Simulation summary

Within r2SCAN+rVV10//rev-vdW-DF2, the decomposition of surface-bound CH₃OH to surface-bound CH₂OH and H on Mo(110) with 2.7 coadsorbed CH₂CHCH₂ per nm² (1.12 nm² cell) (remark: the same calculation in rev-vdW-DF2 missed its lab check on clean surfaces' barriers) is found to have a barrier height from the adsorbed reactant to the transition state of 0.87 eV, a reverse reaction barrier with respect to separately adsorbed products of 1.36 eV and a transition-state destabilization relative to the clean surface, both energies referenced to the gas (positive = less stable) of 0.37 eV. Within r2SCAN+rVV10//rev-vdW-DF2, CH₂CHCHCH₂O* dissociation to CH₂CHCHCH₂* + O* at the (101̄1) surface of ruthenium (remark: the same calculation in rev-vdW-DF2 missed its lab check) is found to have a barrier height from the adsorbed reactant to the transition state of 0.82 eV.